AlMe2(OiPr) adsorbed on Si(100)-(2×1), with one Cl on each dimer atom, coverage 0.85 per nm², reacted: split into AlC4H10OCl (with Cl from the surface, unbound) and CH3 (on Si), 1 Al-C bond opened | r²SCAN+rVV10 (remark: not checked against measurements; counts from the monomer, though the vapour can be largely dimers; other products may be lower) | energy change on reactive adsorption of the gas-phase molecule (negative if exothermic) -1.47 eV
zinc-blende Si0.5Ge0.5, yttrium replacing silicon, atomically ordered alloy, global-minimum geometry for each charge state q | HSE06 (remark: not checked against measurements) | shift of the defect formation energy on -1.5% hydrostatic volume change, q = +1, Fermi level pinned at the valence band maximum 104 meV | shift of the defect formation energy on +1.5% hydrostatic volume change, q = +1, Fermi level pinned at the valence band maximum -108 meV | formation energy shift for q = +1 at EF = EV under -2% in-plane biaxial strain on (001), energetically preferred orientation 157 meV | formation energy shift for q = +1 at EF = EV under +2% in-plane biaxial strain on (001), energetically preferred orientation -183 meV | formation energy at -1% strain under [110] uniaxial stress relative to the unstrained crystal, charge state +1, energetically most favourable orientation, Fermi level at the valence band maximum 91 meV | formation energy at +1% strain under [110] uniaxial stress relative to the unstrained crystal, charge state +1, energetically most favourable orientation, Fermi level at the valence band maximum -68 meV
Be(OH)(g) dissociating to Be(g) and OH(g) | PBE0-D3(BJ)//ωB97X-D3(BJ) (remark: not checked against measurements) | BDE(0 K) 4.66 eV
gas-phase dissociation Hnacnac⁺ → CH3NC(CH3)CHCCH3 + NHMe⁺ (rearranged), parent molecule: N,N'-dimethyl-2,4-pentanediimine (enamine) | ωB97M-V//ωB97X-D3(BJ) (remark: not checked against measurements) | dissociation energy (T = 0 K) 3.53 eV